First-principles data

At the PBE level, Ge2PdNiSi4 in Pm shows a formation energy of -0.07 eV/atom.
At the PET-OMat-S (machine-learned potential) level, Pt4BC in I4/mmm, no. 139 shows a formation energy of 0.47 eV/atom.
At the r²SCAN level, MgP2W2O10 in P1, no. 1 (remark: doubtful: it includes the strain energy of another functional's geometry) shows a formation energy of -2.22 eV/atom.
According to PBE, W2Co3Ag in R-3m, no. 166 has a formation energy of 0.45 eV/atom.
At the PBEsol level, ordered Ba0.5Sr0.5FCl in R-3m, no. 166 (remark: doubtful: it includes the strain energy of another functional's geometry) shows a formation energy of -3.02 eV/atom.
According to SCAN, ordered Zr0.5Ti0.5Si in Pmmn, no. 59 (remark: doubtful: it includes the strain energy of another functional's geometry) has a formation energy of -0.56 eV/atom.
According to LDA, ordered PbZnS1.5Se0.5 in P3m1, no. 156 (remark: doubtful: it includes the strain energy of another functional's geometry) has a formation energy of -0.50 eV/atom.
According to PBE, Sr3FeSn2Sb in Cmce, no. 64 has a formation energy of -0.43 eV/atom.
According to PBE, CsY2CAs in P4mm, no. 99 has a formation energy of -0.45 eV/atom.
According to PET-OMat-S (machine-learned potential), Pt2CuAl in P4/mmm, no. 123 has a formation energy of -0.70 eV/atom.
According to PBEsol, LiLaSn2O6 in I-42m, no. 121 has a formation energy of -2.18 eV/atom.
According to MACE-MPA-0 (machine-learned potential), Cr3Fe3Sn2 in P-6m2 has a formation energy of 0.20 eV/atom.